crystal; system; functional; result
α-cristobalite SiO2(101) surface with 4.9 single silanols/nm²; etch step (*O)3SiBr + HF(g) → (*O)3SiF + HBr(g) (HF replacing Br), supercell cross-section 1.63 nm²; r2SCAN+rVV10; "Si-F distance at the transition state (a bond that the reaction forms) 1.93 Å; Br-H distance at the transition state (a bond that the reaction forms) 1.85 Å; F-H distance at the transition state (a bond that the reaction breaks) 1.02 Å; Si-Br distance at the transition state (a bond that the reaction breaks) 2.70 Å"
Si(100)-(2×1) surface with one NH2 and one H per dimer (all NH2 on the same side of the dimer row); etch step (*Si)2(*SiH)Si(NH2) + HF(g) → (*Si)(*SiH)SiF(NH2) + *SiH (HF breaking the Si-Si back bond), supercell cross-section 1.18 nm²; r2SCAN+rVV10; "Si-F distance at the transition state (a bond that the reaction forms) 2.14 Å; Si-H distance at the transition state (a bond that the reaction forms) 1.69 Å; F-H distance at the transition state (a bond that the reaction breaks) 1.35 Å; Si-Si distance at the transition state (a bond that the reaction breaks) 2.70 Å; lower bound on the transition state's imaginary frequency 813 cm-1"
β-Si3N4(0001) with 6.0 NH2 and 6.0 NH per nm²; etch step (*N)2(*NH)SiF + HF(g) → (*N)2SiF2···*NH2 (HF adding across the Si-N back bond (to *NH)), 1.50 nm² cell; r2SCAN+rVV10; "Si-F distance at the transition state (a bond that the reaction forms) 2.28 Å; N-H distance at the transition state (a bond that the reaction forms) 1.04 Å; F-H distance at the transition state (a bond that the reaction breaks) 1.58 Å; lower bound on the transition state's imaginary frequency 253 cm-1"